DFT results

We ran GGA-PBEsol on the (10-10) surface plane of V2WB6 (vanadium tungsten boride) [P6/mmm] (4.5 Å film) (remark: doubtful) and found that its density of states within about 0.2 eV of the Fermi energy is 0.323 states/eV per atom. When manganese at the copper position in intermetallic Rh2CuAl [Fm-3m] (1 in 8) is calculated with GGA-PBEsol, the density of states within about 0.4 eV of the Fermi energy is 0.846 states/eV per atom, the DOS spin polarization near E_F is 6.51 %, the net μ_spin per cell is 3.89 μ_B and the maximum local spin moment is 3.123 μ_B.